- MoFe14Ga (space group Cmmm): r²SCAN electric field gradient V_zz at Mo 5.01 ×10²¹ V/m², EFG asymmetry parameter η at the Mo site 0.68, Mo quadrupolar coupling magnitude 2.67 MHz, highest-frequency Mo NQR line 0.744 MHz, electric field gradient V_zz at Ga 1.97 ×10²¹ V/m², EFG asymmetry parameter η at the Ga site 0.81
- PTeY2 (space group R3m): r2SCAN+rVV10 electric field gradient V_zz at P 0.14 ×10²¹ V/m², EFG asymmetry parameter η at the P site 0.00, electric field gradient V_zz at Te 5.03 ×10²¹ V/m², EFG asymmetry parameter η at the Te site 0.00